HSEsol run on RbLuCl3 in P63/mmc finished: volume = 28 Å^3/atom
r2SCAN meta-GGA run on CaC2-type BaC2, (110) slab finished: IP = 4.4 eV
r2SCAN meta-GGA run on Ti2AuGa in P4/mmm finished: volume = 16 Å^3/atom
r2SCAN meta-GGA run on PrH3 in C2/m, (100) slab finished: surface energy σ = 0.9 J/m^2
r2SCAN meta-GGA run on ZrTa5C2 in C2/m finished: formation energy from the elements = -0.5 eV atom⁻¹
r2SCAN+rVV10 run on Ni2TeS2 in P4/mmm (remark: the magnetic order is undecided) finished: net magnetization = 0.1 μB/atom
r2SCAN meta-GGA run on Ag2Cu3O6 in P-1 finished: volume = 12 Å^3/atom
r2SCAN meta-GGA run on SrSi6 in Cmcm finished: elastic shear modulus = 54 GPa, Young's modulus of elasticity = 132 GPa